First-principles data

2H-AgCoO2 (space group P63/mmc) by r2SCAN+U => largest phonon frequency in the Brillouin zone 711 1/cm, highest LO phonon frequency at Γ 711 1/cm, mean vibrational frequency 390 1/cm, θ_D (from mean phonon frequency) 747 K, largest gap in the phonon spectrum 34 1/cm, zero-point vibrational energy (ZPVE) 72.4 meV/atom
hexagonal MgO (magnesium monoxide) (space group P63mc, no. 186) by r2SCAN meta-GGA => largest phonon frequency in the Brillouin zone 720 1/cm, highest LO phonon frequency at Γ 720 1/cm, mean vibrational frequency 407 1/cm, θ_D (from mean phonon frequency) 781 K, largest gap in the phonon spectrum 0 1/cm, zero-point vibrational energy (ZPVE) 75.7 meV/atom [experiment: MgO (Fm-3m): zone-centre LO phonon = 717.8 cm⁻¹; MgO (periclase, Fm-3m): Debye temperature = 942 K]
tetragonal Mn5Si2 (space group P41212, no. 92) by r2SCAN meta-GGA => largest phonon frequency in the Brillouin zone 428 1/cm, mean vibrational frequency 227 1/cm, θ_D (from mean phonon frequency) 436 K, largest gap in the phonon spectrum 18 1/cm, zero-point vibrational energy (ZPVE) 42.3 meV/atom, gravimetric heat capacity at constant volume (298 K) 0.473 J g⁻¹ K⁻¹
monoclinic CaNi2O4 (space group P2/c, no. 13) by r2SCAN+U => largest phonon frequency in the Brillouin zone 673 1/cm, highest LO phonon frequency at Γ 673 1/cm, mean vibrational frequency 374 1/cm, θ_D (from mean phonon frequency) 717 K, largest gap in the phonon spectrum 0 1/cm, zero-point vibrational energy (ZPVE) 69.6 meV/atom
monoclinic CH8BeF4LiNO (space group P21/c, no. 14) by r2SCAN+rVV10 => largest phonon frequency in the Brillouin zone 3608 1/cm, mean vibrational frequency 1055 1/cm, θ_D (from mean phonon frequency) 2024 K, largest gap in the phonon spectrum 1359 1/cm, zero-point vibrational energy (ZPVE) 196.2 meV/atom, gravimetric heat capacity at constant volume (298 K) 1.44 J g⁻¹ K⁻¹
tetragonal AgAlSiSe4 (space group I-4, no. 82) by r2SCAN+rVV10 => largest phonon frequency in the Brillouin zone 436 1/cm, highest LO phonon frequency at Γ 436 1/cm, mean vibrational frequency 193 1/cm, θ_D (from mean phonon frequency) 370 K, largest gap in the phonon spectrum 71 1/cm, zero-point vibrational energy (ZPVE) 35.9 meV/atom
TlSe-type thallium monosulfide by r2SCAN+rVV10 => largest phonon frequency in the Brillouin zone 304 1/cm, mean vibrational frequency 128 1/cm, θ_D (from mean phonon frequency) 246 K, largest gap in the phonon spectrum 33 1/cm, zero-point vibrational energy (ZPVE) 23.8 meV/atom, gravimetric heat capacity at constant volume (298 K) 0.201 J g⁻¹ K⁻¹
Tb(SeO3)Cl (space group Pnma) by r2SCAN meta-GGA => largest phonon frequency in the Brillouin zone 908 1/cm, highest LO phonon frequency at Γ 908 1/cm, mean vibrational frequency 303 1/cm, θ_D (from mean phonon frequency) 582 K, largest gap in the phonon spectrum 100 1/cm, zero-point vibrational energy (ZPVE) 56.4 meV/atom